Computed values

Crystal & Theory & Remark & Shortest adatom–Zn bond length at the global-minimum site [Å] & Adsorption height at the most stable site, measured from the clean surface's topmost atom [Å] & Hirshfeld spin moment (absolute value) of the adsorbed atom at its global-minimum adsorption site [Bohr magnetons] \\
\hline
isolated Mo adatom on Al(111) with 25% Zn in the top layer & r²SCAN+rVV10 & a lower site may have been missed; the adatom is metastable, as it's lower once it enters or rearranges the surface; the adatom is partly embedded, or the surface buckles under it; functionals disagree on its spin; the added element's arrangement is assumed & 2.47 & 1.01 & 1.45 \\